r²SCAN+SOC run on PtPdSi (P-62m), -0.5% biaxial strain in the (0001) plane finished: density of states within about 0.2 eV of the Fermi level = 0.176 states/eV per atom, energy relative to the unstrained cell = 0.535 meV/atom, mean in-plane stress, positive in tension = -1.248 GPa
DFT-PBEsol run on NbTiO4 (Cmmm), +2.25% shear, axes [001] and [010] finished: density of states within about 0.2 eV of the Fermi level = 0.569 states/eV per atom, energy relative to the unstrained cell = 1.717 meV/atom, shear stress = 2.223 GPa